Simulation summary

BaMn3Co8Sn5 (P4/mmm) / DFT (r2SCAN) (remark: the magnetic order is undecided) / max. atomic moment 3.39 μ_B / net magnetization 0.00 T / absolute spin polarisation at the Fermi level 0.00 % / energy of the lowest non-ferromagnetic order relative to the ferromagnetic state -1 meV per magnetic atom
FeLiO2 (C2/m) / hybrid DFT (HSE06) / max. atomic moment 4.04 μ_B / net magnetization 1.58 T; vs expt.: FeLiO2 (tetragonal, I41/amd): ordered moment 4.5 μB (for Fe, 77 K)
Ag2Ir3O9 (I23) / DFT (r2SCAN) (remark: the magnetic order is undecided) / max. atomic moment 0.48 μ_B / net magnetization 0.00 T / absolute spin polarisation at the Fermi level 0.00 % / energy of the lowest non-ferromagnetic order relative to the ferromagnetic state -7.3 meV per magnetic atom
MnV2F12 (P21) / r²SCAN+U+rVV10 (remark: the magnetic order is undecided) / max. atomic moment 4.17 μ_B / net magnetization 0.32 T / energy of the lowest non-ferromagnetic order relative to the ferromagnetic state 0.0 meV per magnetic atom